{"formula": "cubic NiSb", "sg": "F-43m", "xc": "RPBE", "density of states within about 0.2 eV of the Fermi level [states/eV per atom]": 0.856, "mean Fermi velocity [10⁵ m/s]": 6.624}